FeSn2 (space group Fddd, orthorhombic) / DFT (PBEsol) / bulk modulus B: 85 GPa
BaSr3S4 (space group P4/mmm) / SevenNet-l3i5 (machine-learned potential) / bulk modulus B: 45 GPa